Calculated properties

crystal	system	method	shortest bond from adsorbate C to surface Rh [Å]
trifluoroacetylacetone (enol) adsorbed on bare Rh(111)	coverage 1.01 per nm², intact	vdW-DF2	2.21